Computed values

| Crystal | Symmetry | System | Method | Remark | Work function φ [eV] |
|---|---|---|---|---|---|
| LaPtAl (001) | Pnma | 7.8 Å thin film | DFT-PBEsol | - | 2.76 |
| La2Rh2In (100) | P4/mbm | 3.8 Å thin film | hybrid DFT (HSE06) | doubtful | 2.33 |